Simulation summary

We ran HSE06+D3 on Ag3CuTeS in P21/m and found that its V/N is 19.0 Å³/atom.
When orthorhombic Ba2ReO3N in Cmcm is calculated with r²SCAN (remark: the magnetic order is undecided), the max. atomic moment is 0.21 Bohr magnetons, the saturation magnetization is 0.06 T, the magnitude of the spin polarization at the Fermi level is 85 % and the magnetic energy difference ΔE = E_other − E_FM (lowest-energy other order) is 0.0 meV per magnetic atom.